First-principles data

La₃HgO (Imma) / Eliashberg theory (on r2SCAN's linear response, with PBEsol's spin-orbit correction) / product λ⟨ω²⟩ of EPC constant and mean square phonon frequency in r2SCAN, with any SOC correction 111 meV² / r2SCAN logarithmically averaged phonon energy ħω_log, with the spin-orbit coupling correction if any 8.9 meV
Co5B2P (I4/mcm) / r²SCAN / net magnetic moment μ 0.72 μB/atom